HSE06 hybrid DFT run on Fr3As(0001) in P6_3/mmc, 22.7 Å thick finished: theoretical band gap = 0.00 eV
r2SCAN meta-GGA run on Zr2Ge(10-10) in P-62m, 12.8 Å thick finished: theoretical band gap = 0.00 eV
SCAN+rVV10 run on GaInSb2(110) in Pmc2_1, 11.6 Å thick finished: theoretical band gap = 0.57 eV; vs experiment: bulk Ga0.5In0.5Sb (alloy, F-43m): band gap = 0.34 eV
HSE06 hybrid DFT run on Ni2Fe, (001)-oriented slab, roughly 9 Å in thickness, outermost Fe sites occupied by Co finished: theoretical band gap = 0.00 eV
HSE06 hybrid DFT run on NiPdK2H6(11-20) in P-3m1, 11.2 Å thick finished: theoretical band gap = 0.00 eV
HISS run on BiCuO3(100) in Pnma, 9.9 Å thick finished: theoretical band gap = 0.00 eV
HSE06 hybrid DFT run on ZrMgSb2(10-10) in P-3m1, 10.6 Å thick finished: theoretical band gap = 0.00 eV
HSE06 hybrid DFT run on Ti3HfGe2 in Fmm2 finished: theoretical band gap = 0.00 eV